DFT results

## TaVO5 (space group Pm)
r2SCAN results
remark: doubtful
smallest first-neighbour distance of oxygen: 1.655 Å
longest O–neighbour distance in the first coordination sphere: 2.184 Å

## pyrochlore Lu2Ti2O7 (space group Fd-3m)
PBEsol results
calculated bandgap: 2.55 eV